- InGaZnO4 [P2/m], Ir on Ga's site, Ga and Zn ordered in rows, charge +3, spin 1/2, about Cs symmetry, nucleus: In with 6 O at 2.15 to 2.23 Å, 4.87 Å from the atom with the most spin: r2SCAN on HSE06 geometries C$_{Q}$(¹¹⁵In) 178 MHz, atomic spin population (Voronoi partitioning) 0.000 electrons
- bixbyite In2O3 [Ia-3], vacancy of In, charge +2, spin 3/2, on the In site with 6 O at a mean 2.19 Å, about C2 symmetry, nucleus: In with 6 O at 2.15 to 2.24 Å, 4.79 Å from the atom with the most spin: DD-PBE0 on HSE06 geometries (remark: a lower, rearranged state exists; the state is in doubt; the ground state is unsure; the sign means little, as η is near 1) C$_{Q}$(¹¹⁵In) -81.1 MHz